{"compound": "a-InZnO (In:Zn = 1:2)", "system": "Zn atom (bonded to 4 O; 3.69 Å from the defect) at an O vacancy holding two H (charge +2; as one H on metal and a hydroxyl; the missing O was bonded to 2 In and 2 Zn; nearest metals Zn at 1.9 Å, In at 2.4 Å, Zn at 2.7 Å, In at 2.7 Å and Zn at 3.1 Å)", "method": "r2SCAN", "remark": "such values missed their lab check; a learned potential made the glass; the sign means little, as η is near 1", "zinc-67 quadrupolar coupling C_Q [MHz]": 14.6, "EFG asymmetry parameter η": 0.97}
{"compound": "hydroxylated (101) face of α-cristobalite SiO2 with 4.9 OH nm⁻² present as single silanols", "system": "band of the O-H stretch of hydrogen-bonded OH bonded to Si (2 modes per cell) at the reacting site before the step B-O-H* + HfCl4 → B-O-HfCl3* + HCl (earlier: BCl3 binds at O-H and loses Cl as HCl, then H2O replaces the grafted group's Cl with OH, releasing HCl (twice)), 1.6 nm² surface cell", "method": "rev-vdW-DF2", "remark": "such values missed their lab check in r2SCAN+rVV10", "harmonic band position averaged over modes with intensities as weights [1/cm]": 3447}
{"compound": "otherwise clean Ge(001)-2×1 at ε∥ = +1.5%", "system": "reaction SiH2Cl* → SiH2* + Cl* (decomposition of an adsorbed fragment; the group's Cl moves to a surface Ge atom that is three or more bonds from its site, and its Si atom bonds to a surface Ge atom that is two bonds from its site) at the two atoms of one dimer (Ge-SiH2Cl and Ge-Cl), 2.64 nm² supercell", "method": "r2SCAN+rVV10", "remark": "a state with two lone dangling bonds may have a lower, spin-polarized form", "formed Cl-Ge bond length in the final state (FS) [Å]": 2.20, "formed Si-Ge bond length in the final state (FS) [Å]": 2.47}
{"compound": "(0001)-oriented α-Al2O3 with its surface hydroxylated to 15.3 bridging OH per nm²", "system": "Ti atom (in Cl2Ti; bonded to 2 Cl, and to 3 O of the surface) of the adsorbed product of the step O-H* + O-TiCl3* → (O)2TiCl2* + HCl (earlier: TiCl4 binds at O-H and loses Cl as HCl), adsorption density 0.73 nm⁻²", "method": "r2SCAN ΔSCF on r2SCAN+rVV10 geometries", "remark": "not checked against measurements; the product may have lower forms; less sure, as electrons probably drifted into a level that the hole pulls down; less sure for a transition metal in a compound", "Ti 2p3/2 final-state shift (screening part only) vs. Ti bonded to 4 Cl in TiCl4(g) [eV]": -1.03}
{"compound": "stibnite antimony trisulfide", "space_group": "Pnma, orthorhombic", "system": "silicon in an interstitial position", "method": "DD-RSH-CAM", "r_min(Si–S), charge state q = +4 [Å]": 2.08, "r_min(Si–S), charge state q = +2 [Å]": 2.10, "r_min(Si–S), charge state q = 0 [Å]": 2.11}
{"compound": "dissociation of adsorbed AlH(CH3)2 into adsorbed Al(CH3)2 and H on Al/Sc-terminated Al3Sc(111) with 8.6 preadsorbed Br atoms per nm²", "system": "supercell area of 1.16 nm²", "method": "RPBE//rev-vdW-DF2", "remark": "the saddle has no imaginary mode on a rigid slab; the reactant is unbound in this method, so this means little; the top lies below the separated reactants or products", "ETS − EIS, with the adsorbed reactant as initial state [eV]": -0.09}
{"compound": "NH-terminated TiN(111) with NH at every N site of the next layer", "system": "reaction N-TiCl3* + H → N-TiCl2* + HCl (ligand's removal by a hydrogen atom; following N-H* + TiCl4 → N-TiCl3* + HCl; the grafted Ti is bonded to one N and two NH of the surface), 0.93 nm² supercell", "method": "r2SCAN+rVV10", "remark": "not checked against measurements", "forward reaction barrier from the adsorbed state [eV]": 0.04, "ETS − E(separated reactants) [eV]": -0.10, "activation energy of the reverse reaction starting from the adsorbed products [eV]": 1.86, "overall activation energy, largest rise from any state to a later one, with desorption included [eV]": 0.46}
{"compound": "(CH3)3CNH2* → CH3C(CH2)(CH3)NH2* + H* on Ru(0001) precovered with 1.3 cod nm⁻²", "system": "1.59 nm² cell, cod: 1,5-cyclooctadiene", "method": "rev-vdW-DF2", "remark": "this method missed its lab check on clean surfaces' barriers; any barrier to entering the layer is left out", "saddle-point energy with respect to the gaseous reactant [eV]": -0.53}
{"compound": "monoclinic ZrO2", "space_group": "P21/c", "system": "Hf on Zr's site next to Mg on Zr's site, charge -1, spin 1/2, about C1 symmetry, nucleus: O with 2 Zr at 1.99 to 2.02 Å and 1 Mg at 2.14 Å, 2.77 Å from the atom with the most spin", "method": "DD-PBE0 on HSE06 geometries", "remark": "this charge is never the stable one", "¹⁷O A_iso [MHz]": -3.79, "axial component of the ¹⁷O hyperfine tensor, (A∥ − A_iso)/2 [MHz]": -4.79, "CQ(¹⁷O) [MHz]": 1.09, "integrated spin magnetization in the atom's Voronoi volume [electrons]": 0.026}
{"compound": "a-GaZnO (Ga:Zn = 1:2)", "system": "Zn atom (bonded to 4 O; to 3 O without the defect; 2.51 Å from the defect) at an O vacancy holding one H (charge -1; as H on metal; the missing O was bonded to 3 Ga; nearest metals Ga at 1.5 Å, Ga at 1.9 Å, Ga at 2.0 Å, Zn at 2.5 Å and Zn at 3.4 Å)", "method": "LAK on r2SCAN geometries", "remark": "such values missed their lab check; a learned potential made the glass; it may ionize in a larger cell; metals trap two of the electrons, and in HSE06 such forms are almost never as stable as charge +1", "zinc-67 quadrupolar coupling C_Q [MHz]": 36.7}
{"compound": "CHCHCCHCHCHCO* on Rh(100)", "method": "rev-vdW-DF2", "remark": "this method missed its lab check", "energy of formation from CH4(g), H2O(g) and H2(g) [eV]": 5.63}
{"compound": "freestanding HfO2 membrane with (-111) faces and 6 cation layers, derived from the monoclinic P21/c polymorph", "system": "bare, defects per 44 Å²: 1 Ba on Hf and 1 V_O, dopant position: cation layer 1 (surface)", "method": "r2SCAN+rVV10", "remark": "not checked against measurements", "mean change on doping in the bond vectors of cation layer 1, counted from the face near the dopants [Å]": 0.55, "mean change on doping in the bond vectors of cation layer 2, counted from the face near the dopants [Å]": 0.08, "mean change on doping in the bond vectors of cation layer 3, counted from the face near the dopants [Å]": 0.02, "mean change on doping in the bond vectors of cation layer 4, counted from the face near the dopants [Å]": 0.01, "mean change on doping in the bond vectors of cation layer 5, counted from the face near the dopants [Å]": 0.00, "mean change on doping in the bond vectors of cation layer 6, counted from the face near the dopants [Å]": 0.01}
{"compound": "4H-SiC(11-20) with hydrogen surface termination", "system": "reaction SiH2Cl2(g) + H* → SiH2Cl* + HCl(g) (exchange with a surface group; the molecule's Si atom gives one of its own H atoms to the leaving group, and takes the surface's) at a surface Si atom, cell area 1.07 nm²", "method": "HSE06-D3(BJ)//r2SCAN+rVV10", "remark": "not checked against measurements; a lower path may exist", "barrier height ΔE‡ referenced to the adsorbed reactant state [eV]": 2.57, "barrier height measured from the separated reactants [eV]": 2.16, "Ea,rev (from adsorbed products) [eV]": 1.78, "overall activation energy (maximum energy increase from any state to any later state, including desorption) [eV]": 2.57}
{"compound": "bare hex-La2O3(0001)", "system": "ordered monolayer of the amine C10H6F17N (R-NH2 → RNH2*, R = 1H,1H,2H,2H-perfluorodecyl)", "method": "r2SCAN+rVV10 on rev-vdW-DF2 geometries", "remark": "not checked against measurements; a small difference, which magnifies errors", "ΔE per added molecule (2.49 → 2.99 molecules/nm², ΔE < 0 favorable) [eV]": -2.2, "ΔE per added molecule (2.99 → 3.74 molecules/nm², ΔE < 0 favorable) [eV]": -1.4}
{"compound": "rutile tin dioxide", "system": "palladium atom occupying a tin lattice site, most favourable atomic arrangement for each defect charge", "method": "HSE06", "remark": "the supercell may bias an open shell's anisotropy; not checked against measurements", "CTL (+1/0) referenced to the valence band edge, cell volume changed hydrostatically by -1.5% [eV]": 0.227, "CTL (+1/0) referenced to the valence band edge, cell volume changed hydrostatically by +1.5% [eV]": 0.246, "(+1/0) charge transition level above the VBM at -2% biaxial strain in the (001) plane [eV]": 0.304, "(+1/0) charge transition level above the VBM at +2% biaxial strain in the (001) plane [eV]": 0.195, "defect level E(+1/0) − Ev, uniaxially stressed along [100] to -1% strain [eV]": 0.243, "defect level E(+1/0) − Ev, uniaxially stressed along [100] to +1% strain [eV]": 0.232}
{"compound": "otherwise H-covered Si(001)-2×1", "system": "band of the bend of SiH bonded to three Si (2 modes per cell) at the reacting site after the step H2O(g) → OH* + H* (at the two atoms of one dimer (bare Si and bare Ge)), 2.4 nm² cell", "method": "PBEsol", "remark": "not checked against measurements; the product may have lower forms", "IR intensity per cell with the field normal to the surface [km/mol]": 0.0}
{"compound": "fluorinated monoclinic ZrO2(-111), with 18.0 F per nm²", "system": "reaction Zr* + 4 F* + 2 Sn(acac)2(g) → Zr vacancy + ZrF2(acac)2(g) + 2 SnF(acac)(g) at a top Zr atom (originally bonded to 6 F; already out on the surface, 6.4 Å from its lattice site), in a rebuilt form of the surface, 1.33 nm² cell", "method": "rev-vdW-DF2//r2SCAN+rVV10", "remark": "r2SCAN+rVV10 missed its lab check on which materials etch; the last uptake includes an O atom's return to its site; the surface has many rebuilt forms, and lower ones may exist; the surface is metastable, as it has a lower form", "ΔE_rxn per atom removed (overall reaction) [eV]": 1.25}
{"compound": "NH2/NH-terminated β-Si3N4(0001) (6.0 NH2 nm⁻², 6.0 NH nm⁻²)", "system": "band of the antisymmetric N-H stretch of hydrogen-bonded NH2 bonded to Hf and Si (one mode per cell) at the reacting site before the step N-H* + N-HfCl3* → (N)2HfCl2* + HCl (earlier: HfCl4 binds at N-H and loses Cl as HCl), 1.5 nm² surface cell", "method": "PBEsol", "bond length averaged over the stretching bonds [Å]": 1.034}
{"compound": "tetragonal polymorph of Hf0.5Zr0.5O2 (P42/nmc) with 3.12% of its cation sites taken by Ge and 3.12% by Ce", "system": "0 GPa, Hf15Zr15GeCeO64 quasirandom supercell, single configuration", "method": "r2SCAN", "remark": "the same calculation in r2SCAN+rVV10 missed its lab check; functionals disagree widely", "average low-frequency dielectric constant at constant strain": 68.3, "smallest eigenvalue of the static εr tensor at zero strain change": 19.2, "intermediate principal static dielectric constant (strain-clamped)": 86.4, "ε_max^S (static, largest principal value)": 99.3}
{"compound": "gaseous Fe(CO)4(CNMe)", "system": "name: tetracarbonyl(methyl isocyanide)iron", "method": "binary-encounter-Bethe (BEB) theory on G0W0 levels//ωB97X-D3(BJ)", "remark": "not checked against measurements", "σ_ion (total, electron impact, 50 eV) [Å²]": 20.0, "σ_ion (total, electron impact, 70 eV) [Å²]": 22.3, "σ_ion (total, electron impact, 100 eV) [Å²]": 22.8, "σ_ion (total, electron impact, 200 eV) [Å²]": 19.7, "σ_ion (total, electron impact, 500 eV) [Å²]": 12.4, "σ_ion (total, electron impact, 1000 eV) [Å²]": 7.76}
{"compound": "Al2O3 on (001) silicon", "system": "O atom (bonded to 3 Al at 1.77 to 1.97 Å; 2.3 Å from the defect's centre; 5.2 Å into the amorphous Al2O3 from the interface) at an O vacancy (charge +2; 6.7 Å into the amorphous Al2O3 from the interface) in a stack", "method": "HSE06 ΔSCF", "remark": "atoms' shifts narrowly missed their lab check; one small model of the interface; includes a wider rearrangement of the stack; atoms move off their sites", "O 1s core-level shift with respect to the mean binding energy in the interior of a-Al2O3 without the defect [eV]": 0.15}
{"compound": "(111) face of bare iridium", "system": "ordered monolayer of the carboxylic acid C7H6O2 (R-COOH → RCOO* + ½ H2, R = phenyl), packing density 3.93 molecules/nm², 2 per supercell", "method": "optB88-vdW on rev-vdW-DF2 geometries", "remark": "not checked against measurements; a thicker slab probably binds a little more strongly", "ΔE_rxn per molecule (vs uncoated surface + gas, negative if favourable) [eV]": -1.31}
{"compound": "wurtzite zinc oxide", "system": "nitrogen–silver defect pair (N_O–Ag_Zn), charge 0, spin 1, about C1 symmetry, nucleus: O with 3 Zn at 1.94 to 1.95 Å and 1 Ag at 2.23 Å, 3.46 Å from the atom with the most spin", "method": "r2SCAN on HSE06 geometries", "remark": "the ground state is unsure; in a test radical the isotropic part was over 25% off the all-electron value", "¹⁷O A_iso [MHz]": -9.49, "axial component of the ¹⁷O hyperfine tensor, (A∥ − A_iso)/2 [MHz]": -5.19}
{"compound": "CuAu-I ordered InGaAs2", "space_group": "P-4m2", "system": "Sn on In's site next to interstitial H, In and Ga in alternate (001) planes (the real alloy is mostly random), charge 0, atom: As with 2 Ga at 2.48 to 2.50 Å, 1 Sn at 2.61 Å and 1 In at 2.64 Å, 2.6 Å from the defect", "method": "HSE06 ΔSCF on r2SCAN geometries", "remark": "such values missed their lab check; one k-point can split like atoms by about 0.3 eV", "As 3d core-electron binding energy shift (ΔCEBE) relative to the pristine lattice [eV]": 0.12}